DFT results

At the LDA level, Re2AgNaO8 in I-4, no. 82 (remark: doubtful: it includes the strain energy of another functional's geometry) shows a formation energy per atom of -1.8 eV per atom.
At the LDA level, SnGe3Se4 in Pm-3m, no. 221 shows a formation energy per atom of -0.3 eV per atom.
According to PBEsol, SiO2 in P21, no. 4 (remark: doubtful: it includes the strain energy of another functional's geometry) has a formation energy per atom of -2.9 eV per atom. When SiO2 (α-quartz, P3121) is measured, the formation enthalpy is -217 kcal/mol (298 K).
At the WC level, In3GaS4 in Pm (remark: doubtful: it includes the strain energy of another functional's geometry) shows a formation energy per atom of -0.5 eV per atom.
At the PBE level, CoRh2Ir in Pmm2 shows a formation energy per atom of 0.0 eV per atom.
At the PBE+D3(BJ) level, a 2D sheet of Sn2GeSe6 (remark: doubtful: it includes the strain energy of another functional's geometry) shows a formation energy per atom of -0.2 eV per atom.
At the LDA level, η-Zn2Mg in P63/mmc, no. 194 (remark: doubtful: it includes the strain energy of another functional's geometry) shows a formation energy per atom of -0.1 eV per atom. Experimentally, it has a formation enthalpy of -32.7 kJ/mol (Zn2Mg type (C14), 298 K).
At the PBE+D3(BJ) level, Sb4SeSTe4 in Pm, no. 6 shows a formation energy per atom of -0.2 eV per atom.
According to rev-vdW-DF2, epsilon-FeSi in P213, no. 198 (remark: doubtful: it includes the strain energy of another functional's geometry) has a formation energy per atom of -0.5 eV per atom. Experiment gives it a formation enthalpy of -78.8 kJ/mol (298.15 K).
At the PBE+D3(BJ) level, chalcopyrite CdGeAs2 (remark: doubtful: it includes the strain energy of another functional's geometry) shows a formation energy per atom of 0.0 eV per atom. When CdGeAs2 (I-42d) is measured, the formation enthalpy is -64.8 kJ/mol, or -0.168 eV/atom.
At the r2SCAN level, KLiTa2O6 in R3 (remark: doubtful: it includes the strain energy of another functional's geometry) shows a formation energy per atom of -2.9 eV per atom.
At the r2SCAN level, Ti3Ta in Fm-3m, no. 225 shows a formation energy per atom of 0.1 eV per atom.
According to PBEsol, MnLaSi2 in Cmcm, no. 63 has a formation energy per atom of -0.6 eV per atom.
According to PBEsol, Ta4SiC3 in Pm-3m, no. 221 (remark: doubtful: it includes the strain energy of another functional's geometry) has a formation energy per atom of -0.1 eV per atom.
At the PET-MAD-S 1.6 (machine-learned potential) level, TaPbSi2C2Ge2 in P2, no. 3 shows a formation energy per atom of 0.5 eV per atom.
At the rev-vdW-DF2 level, a 2D sheet of Ge2Al2S5 in P-3m1, no. 164 (layer number N = 1) shows a formation energy per atom of -0.7 eV per atom.
At the PBE level, Hf2LaNaO6 in Imm2, no. 44 (remark: doubtful: it includes the strain energy of another functional's geometry) shows a formation energy per atom of -3.2 eV per atom.
At the PBEsol level, a 2D sheet of ReNa2IBr5 shows a formation energy per atom of -0.9 eV per atom.
According to LDA, SnWS4 in Pmma, no. 51 (remark: doubtful: it relaxed to a cell whose proportions differ from the given one's by over 8%) has a formation energy per atom of -0.5 eV per atom.
According to PBE, HfS3 in P21/m, no. 11 (remark: doubtful: it includes the strain energy of another functional's geometry) has a formation energy per atom of -1.3 eV per atom.
According to r2SCAN, Al3CuNiPt in P4mm, no. 99 has a formation energy per atom of -0.6 eV per atom.
At the PBEsol level, Cd2SeS in Cm shows a formation energy per atom of -0.6 eV per atom.
According to optB88-vdW, a 2D sheet of GaIn3Se4 in Pm, no. 6 (layer number N = 1) has a formation energy per atom of -0.5 eV per atom.
According to PBE+D3, Si2As2O in Cmc21, no. 36 (remark: doubtful: it includes the strain energy of another functional's geometry) has a formation energy per atom of -0.7 eV per atom.
At the PBEsol level, Pt8SiGe3 in I4/mmm, no. 139 shows a formation energy per atom of -0.5 eV per atom.
At the PBEsol+D3(BJ) level, Al2InAs2Sb in P3m1, no. 156 (remark: doubtful: it includes the strain energy of another functional's geometry) shows a formation energy per atom of -0.1 eV per atom.
According to PBEsol, In3NPAs in P3m1, no. 156 has a formation energy per atom of 0.0 eV per atom.
At the PBEsol level, Pb2Pd in I4/mcm, no. 140 shows a formation energy per atom of -0.2 eV per atom.
According to PET-OMat-S (machine-learned potential), B2 PdLi has a formation energy per atom of -0.4 eV per atom.
At the PBE level, Sr3Ba in Fm-3m, no. 225 shows a formation energy per atom of 0.0 eV per atom.
At the LDA level, Nb2TaCN2 in Imm2, no. 44 (remark: doubtful: it includes the strain energy of another functional's geometry) shows a formation energy per atom of -1.2 eV per atom.
According to vdW-DF-cx, Pt2GeSi in Pmn21, no. 31 (remark: doubtful: it includes the strain energy of another functional's geometry) has a formation energy per atom of -0.5 eV per atom.